DFT results

hybrid DFT (HSE06) run on A15 W, silicon substitutional (12-fold site), 1 of 32 replaced finished: density of states within about 0.4 eV of the Fermi level = 0.364 states/eV per atom
r²SCAN+rVV10 run on HfTiZnN (Cmcm) finished: density of states within about 0.4 eV of the Fermi level = 0.404 states/eV per atom